Computed values

crystal  symmetry  system  theory  remark  result
Se on S's site in free-standing monolayer 2H-WS2  -  -  HSE06  -  charge state with the lowest formation energy at midgap E_F 0.00 e; exclusively stable charge state 0.00 e
3C-SiC (F-43m) with B on 3.12% of the Si sites (1.5×10²¹ cm⁻³)  -  periodic array of neutral dopants, at the undoped r2SCAN lattice, no spin-orbit coupling  TASK on r²SCAN geometries  not checked against measurements  number of free holes contributed by each dopant atom 1
fluorite CaF2  -  Na_{i}, at the lowest point of the migration energy curve  r2SCAN  not checked against measurements  elastic dipole P at charge +1, Fermi level at the valence band maximum, with P_ij = P δ_ij (positive for expansion of the host) 4.9 eV
C54 TiSi2  Fddd  Cr on Ti's site  PBEsol  not checked against measurements  change in defect formation energy at -1.5% volumetric strain under hydrostatic deformation -103 meV; change in defect formation energy at +1.5% volumetric strain under hydrostatic deformation 100 meV; formation energy shift under -2% in-plane biaxial strain on (001) -250 meV; formation energy shift under +2% in-plane biaxial strain on (001) 197 meV; ΔE_f at -1% strain under uniaxial stress along [100] -52 meV; ΔE_f at +1% strain under uniaxial stress along [100] 47 meV
wurtzite AlN  P63mc  H on N's site, charge -1, 1 unpaired electron, H relaxed off the site, like an interstitial beside a vacancy, no free-carrier scattering, 1e20 defects/cm³, averaged over directions  PBEsol (partly with r²SCAN force constants) + T-matrix and Boltzmann transport  the same calculation in r2SCAN missed its lab check on dopants that give free carriers; the defect's scattering is probably a little low; leaves out scattering by the defect's spin or reorientation; the change in the bonds probably reaches beyond the atoms calculated; from a small supercell, whose images affect the defect strongly  lattice thermal conductivity reduction at 300 K 67 %; added lattice thermal resistivity Δ(1/κ_L) at 300 K 6.5 m K/kW
amorphous indium zinc oxide with an atomic In:Zn ratio of 1:3  -  In atom (bonded to 4 O; to 5 O without the defect; 2.62 Å from the defect) at an O vacancy (charge +2; the missing O was bonded to 4 In; nearest metals In at 2.2 Å, In at 2.5 Å, In at 2.6 Å, In at 2.6 Å and Zn at 2.9 Å)  r2SCAN  not checked against measurements; a learned potential made the glass; without the cell's charged background, about 0.2 eV higher per unit of positive charge; with the core hole its sign may differ  initial-state In 1s core-level binding energy shift relative to the In average in the defect-free film 0.73 eV; initial-state ΔBE(In 1s) vs. the same atom without the defect 0.47 eV
OsSi  Pm-3m  Si vacancy  PBEsol  the same calculation in r2SCAN missed its lab check on diffusion in compounds  effective energy of formation of the defect at 300 °C, stoichiometric crystal 1.19 eV
rock salt AlN with Zn on 12.5% of the cation sites and Ti on 12.5% of the cation sites  -  stress-free, one quasi-random Al36Zn6Ti6N48 cell  HSE06 on r²SCAN+rVV10 geometries  the same calculation in r2SCAN+rVV10 missed its lab check  E − E_wz 250.8 meV per formula unit
hydroxylated monoclinic HfO2(-111), with 2.3 terminal OH and 2.3 bridging OH per nm²  -  band of the rock of CH2 bonded to C and Zn (one mode per cell) at the reacting site after the step O-H* + ZnEt2 → O-ZnEt* + C2H6, 1.3 nm² cell  rev-vdW-DF2  not checked against measurements; the product may have lower forms  infrared intensity I_⊥ (per cell, field perpendicular to the surface plane) 22 km/mol
free-standing Hf0.5Zr0.5O2 slab (parent phase: monoclinic P21/c, orientation: (001), cation layers: 6)  -  interleaved Hf and Zr planes, top and bottom surfaces each with 1 HF adsorbed per 27 Å² cell  HSE06 on r²SCAN+rVV10 geometries  not checked against measurements; sensitive to the arrangement of H; the k-mesh can miss a band edge  E_EA from the bulk CB edge on the high-vacuum-level side of the film 3.21 eV; E_vac − E_CBM(bulk) at the face with the lower vacuum level 3.11 eV
low-density a-InGaZnO4 (ρ = 5.53 g/cm³)  -  O atom (bonded to 2 In, 1 Ga and 1 Zn; 3.04 Å from the defect) at an O vacancy (charge +2; the missing O was bonded to 2 In, 1 Ga and 1 Zn; nearest metals Ga at 2.0 Å, Zn at 2.0 Å, In at 2.2 Å, In at 2.7 Å and In at 2.8 Å)  r2SCAN  not checked against measurements; a learned potential made the glass; without the cell's charged background, about 0.2 eV higher per unit of positive charge; with the core hole its sign may differ  initial-state O 1s core-level binding energy shift relative to the O average in the defect-free film -0.20 eV; initial-state ΔBE(O 1s) vs. the same atom without the defect 0.52 eV
elementary step CHCHCH* → C2H2* + CH* on θ-CuAl2(001) with Al termination  -  -  harmonic transition-state theory on RPBE//rev-vdW-DF2  a much lower path may exist  log10 of the forward rate coefficient in s⁻¹ at 200 °C -5.0; log10 of the forward rate coefficient in s⁻¹ at 300 °C -1.9; log10 of the forward rate coefficient in s⁻¹ at 400 °C 0.3; log10 of the reverse rate constant in s⁻¹ at 300 °C, per site at unit coverages -1.8
the gas-phase dissociation InOCl → InO + Cl  -  -  r²SCAN-D4//ωB97X-D3(BJ)  not checked against measurements  0 K bond dissociation energy 3.33 eV
Pca2₁ Hf0.5Zr0.5O2 with Ga on 12.5% and Nb on 12.5% of the cation sites  -  zero stress, one Hf12Zr12Ga4Nb4O64 special quasirandom structure (SQS)  PBEsol  not checked against measurements; uncertain, as one strain is very soft  VRH bulk modulus 164 GPa; shear modulus G (VRH) 86 GPa
wurtzite GaN containing 33.3 at.% indium relative to total cations  -  (0001)-oriented film at +2% biaxial strain, single Ga32In16N48 special quasirandom structure  r²SCAN+rVV10  -  mass density ρ 6.345 g/cm3; effective polar phonon frequency perpendicular to c 491 cm-1; effective polar phonon frequency (∥ c) 476 cm-1
CH3N(CH3)CH2CHN(CH3)CH3(a) → CH3N(CH3)CH2CN(CH3)CH3(a) + H(a) on NiAl(110)-Al/Ni  -  -  rev-vdW-DF2  -  breaking C-H bond distance at the TS 1.69 Å; TS imaginary mode frequency with a frozen slab (absolute value) 821 cm-1; transition-state net Bader charge of the adsorbate -1.15 e; change in forward activation energy on including zero-point energy -0.16 eV
dissociative electron capture by HF to give F + H⁻ in the gas phase  -  -  PBE0-D3(BJ)//ωB97X-D3(BJ)  not checked against measurements  minimum energy thermochemically required for the reaction at 0 K 5.04 eV
Cd + Tl system (two neutral atoms in free space)  -  energies in the center-of-mass system, collision at zero impact parameter, lowest state found  scalar-relativistic LDA  not checked against measurements; lacks spin-orbit coupling, which matters here  distance of closest approach at 1 eV 2.220 Å; distance of closest approach at 3 eV 2.052 Å; distance of closest approach at 10 eV 1.809 Å; distance of closest approach at 30 eV 1.561 Å; distance of closest approach at 100 eV 1.279 Å
first intermediate on the reaction path for Sc–N cleavage by HF2⁻(aq) in ScN modeled as the Sc(OH)2(H2O)-NHSc(OH)2(H2O) cluster  -  3 further explicit waters, etchant at 1 mol/L, a path on which the metal first binds the new group; at this point: with the bond whole and a new group other than water on the metal  ωB97M-V/SMD//B3LYP-D4  -  Wiberg bond index of the Sc–N bond to the leaving group 0.35; intrinsic atomic orbital (IAO) charge on the Sc center 1.36 e; intrinsic atomic orbital (IAO) charge of the departing nitrogen -1.03 e; Wiberg index of the Sc–F bond just formed 0.59
TiO2:Y (rutile, 2 Y_Ti + 1 V_O in 8 f.u.)  -  lowest-energy configuration found, (110) film under +2% biaxial strain, space group Imm2, ideal rutile axes with a ≤ b, single domain, 0 K, constant strain  PBEsol  the same calculation in r2SCAN+rVV10 missed its lab check; for one orientation of the dopants; r2SCAN+rVV10 missed a lab check of how strain shifts anatase's soft mode; undoped rutile TiO2 comes out much too soft  polarisation response to a 1 MV/cm field normal to the film, in the more polarisable sense 1.18 μC/cm²; volumetric energy storage density (ESD) at 1 MV/cm across the film thickness in the softer bias polarity 0.59 J/cm³
Pt(111) with 3.7 F/nm² on the terrace  -  etch step *PtF3 + *F → PtF4(g) (the Pt is an adatom, and takes F from the terrace), simulation cell with a 1.07 nm² cross-section parallel to the surface  r²SCAN+rVV10  not checked against measurements; its electronic state is in doubt; the open-shell product is less sure  highest overall barrier between any state and a later state, with the desorption step counted 2.83 eV
amorphous In-Ga-Zn oxide (In:Ga:Zn = 2:2:1)  -  O atom (bonded to 1 In, 1 Ga and 1 Zn; 2.84 Å from the defect) at interstitial H (charge +1; as a hydroxyl; nearest metals Ga at 2.5 Å, In at 2.7 Å, Ga at 2.8 Å, Zn at 2.8 Å and In at 2.9 Å)  HSE06 on r²SCAN geometries  such values missed their lab check; a learned potential made the glass  nuclear quadrupole coupling constant C_Q of ¹⁷O 6.27 MHz
gas-phase electron-impact dissociative ionization Ti(GeH3)Cl3 + e⁻ → GeH3⁺ + TiCl3 + 2e⁻  -  -  r²SCAN-D4//ωB97X-D3(BJ)  not checked against measurements  minimum energy thermochemically required for the reaction at 0 K 9.90 eV
bilayer of H-WSTe (Te-W-S from the bottom) on WSe2 in AbA AcA stacking  -  anion positions in capital letters, lowest plane first, strained to remove the lattice mismatch  optB86b-vdW  not checked against measurements  potential step (top vacuum minus bottom vacuum) -1348.4 mV